Computed values

* TiSiC2 [P6_3mc, no. 186], (10-10) biaxial strain, ε = -3%: HSE06 computed smallest direct gap 1.654 eV
* ordered Hf0.5Zr1.5P [I4mm, no. 107]: MACE-MPA-0 (machine-learned potential) volume 18.0 Å³/atom
* ordered Mg0.5Cd0.5PbP2 [I-4, no. 82]: PET-MAD-S 1.6 (machine-learned potential) elastic constant C44 31.94 GPa, Poisson's ratio (Hill average) 0.322, longitudinal speed of sound in a polycrystal 4.064 km/s, transverse speed of sound in a polycrystal 2.084 km/s, elastic Debye temperature 232.2 K
* V4PtZn [P4/mmm]: r2SCAN energy of formation -0.19 eV/atom
* KLiTe [Pnma, no. 62]: WC (remark: doubtful: it includes the strain energy of another functional's geometry) energy of formation -1.05 eV/atom
* Rb2TlInO4 [P2/m], +1% biaxial strain in the (010) plane: TM volume 16.4 Å³/atom
* Au3Zn2 [Immm, no. 71]: PBEsol density 15.28 g/cm³, mean distance to the nearest neighbour 2.699 Å, lattice constant a 2.992 Å, lattice constant b 3.561 Å, lattice constant c 14.72 Å, mean distance from the Zn site to its 14 nearest neighbours 2.922 Å
* GaGeO3 [P-31m, no. 162], -3.6% [11-20] uniaxial strain: r2SCAN lattice constant c 5.900 Å, density 5.160 g/cm³, mean distance to the nearest neighbour 1.808 Å, shortest distance from O to its first shell of neighbours 1.772 Å, longest distance from O to its first shell of neighbours 1.985 Å, mean transverse strain 1.110 %